Computed values

DFT (r2SCAN) predicts that Zn4BeS5 (space group I-4m2) has a cell volume per atom of 18.5 Å³/atom.